When zinc silicon nitride (ZnSiN2) (space group P-6m2, no. 187) is calculated with vdW-DF-cx, the volume per atom is 11.6 Å3/atom.